Computed values

harmonic transition-state theory on optB88-vdW//rev-vdW-DF2 run on reaction Rh(acac)(CO)2* → Rh(CO)2* + acac* on Rh(111) precovered with 1.3 acac per nm², 1.57 nm² cell, acac: acetylacetonate (remark: the same calculation in rev-vdW-DF2 missed its lab check on clean surfaces' barriers; may be too fast, as any rise to the separated fragments isn't counted) finished: log10 of the forward rate constant in s⁻¹ (200 °C) = 2.1, log10 of the forward rate constant in s⁻¹ (300 °C) = 4.2, log10 of the forward rate constant in s⁻¹ (400 °C) = 5.7, log10 of the reaction probability per collision from the gas (300 °C, if the layer doesn't block it) = 0.0
harmonic transition-state theory on optB88-vdW//rev-vdW-DF2 run on reaction MoCp2* → Mo(Cp)* + (Cp)* on Mo(110) (remark: the same calculation in rev-vdW-DF2 missed its lab check on barriers) finished: log10 of the forward rate constant in s⁻¹ (200 °C) = 9.6, log10 of the forward rate constant in s⁻¹ (300 °C) = 10.3, log10 of the forward rate constant in s⁻¹ (400 °C) = 10.8, log10 of the backward rate constant in s⁻¹ (300 °C, per site at unit coverages) = 9.7
harmonic transition-state theory on RPBE//rev-vdW-DF2 run on reaction Ir(acac)(CO)2* → Ir(CH3C(O)CC(CH3)O)(CO)2* + H* on Ir(111) precovered with 7.4 Si per nm², 1.61 nm² cell, acac: acetylacetonate (remark: may be too fast, as any rise to the separated fragments isn't counted) finished: log10 of the forward rate constant in s⁻¹ (200 °C) = 0.9, log10 of the forward rate constant in s⁻¹ (300 °C) = 3.2, log10 of the forward rate constant in s⁻¹ (400 °C) = 4.9, log10 of the reaction probability per collision from the gas (300 °C) = -11.8
harmonic transition-state theory on optB88-vdW//rev-vdW-DF2 run on formation of N(CH3)2* and SiBr3* from SiBr3N(CH3)2* on (10-11)-oriented hexagonal MoSi2 with a terminating Si layer (remark: the same calculation in rev-vdW-DF2 missed its lab check on barriers; a lower path, on which other bonds change too, may exist) finished: log10 of the forward rate constant in s⁻¹ (200 °C) = -1.8, log10 of the forward rate constant in s⁻¹ (300 °C) = 0.8, log10 of the forward rate constant in s⁻¹ (400 °C) = 2.6, log10 of the reaction probability per collision from the gas (300 °C) = -10.1
harmonic transition-state theory on RPBE//rev-vdW-DF2 run on the reaction cyclo[CH2CH2CH2CH2CH2CH]* → cyclo[CH2CH2CH2CH2CHCH]* + H* on Ni(111) finished: log10 of the forward rate constant in s⁻¹ (200 °C) = 8.0, log10 of the forward rate constant in s⁻¹ (300 °C) = 8.9, log10 of the forward rate constant in s⁻¹ (400 °C) = 9.5, log10 of the backward rate constant in s⁻¹ (300 °C, per site at unit coverages) = 7.0
harmonic transition-state theory on optB88-vdW//rev-vdW-DF2 run on the reaction CH2CH* → CH2* + CH* on Al-terminated Al3Ti(110) (remark: the same calculation in rev-vdW-DF2 missed its lab check on barriers) finished: log10 of the forward rate constant in s⁻¹ (200 °C) = 4.6, log10 of the forward rate constant in s⁻¹ (300 °C) = 6.1, log10 of the forward rate constant in s⁻¹ (400 °C) = 7.2, log10 of the backward rate constant in s⁻¹ (300 °C, per site at unit coverages) = 3.6
harmonic transition-state theory on rev-vdW-DF2 run on conversion of adsorbed CH2C and adsorbed oxygen into adsorbed CHC and adsorbed OH on Ru(10-15) (remark: this method missed its lab check on barriers) finished: log10 of the forward rate constant in s⁻¹ (200 °C, per site at unit coverages) = -1.3, log10 of the forward rate constant in s⁻¹ (300 °C, per site at unit coverages) = 1.3, log10 of the forward rate constant in s⁻¹ (400 °C, per site at unit coverages) = 3.1, log10 of the backward rate constant in s⁻¹ (300 °C, per site at unit coverages) = 0.1
harmonic transition-state theory on optB88-vdW//rev-vdW-DF2 run on the reaction Co(CO)(NO)* → Co(CO)* + NO* on Co(0001) (remark: the same calculation in rev-vdW-DF2 missed its lab check on barriers; a ligand is bound by another atom than usual) finished: log10 of the forward rate constant in s⁻¹ (200 °C) = 9.1, log10 of the forward rate constant in s⁻¹ (300 °C) = 9.8, log10 of the forward rate constant in s⁻¹ (400 °C) = 10.4
harmonic transition-state theory on optB88-vdW//rev-vdW-DF2 run on SiBrCl* dissociation into SiBr* and Cl* on the Si-terminated C49-TiSi2(021) surface (a < c < b) (remark: the same calculation in rev-vdW-DF2 missed its lab check on barriers) finished: log10 of the forward rate constant in s⁻¹ (200 °C) = 7.6, log10 of the forward rate constant in s⁻¹ (300 °C) = 8.4, log10 of the forward rate constant in s⁻¹ (400 °C) = 9.0, log10 of the backward rate constant in s⁻¹ (300 °C, per site at unit coverages) = 3.1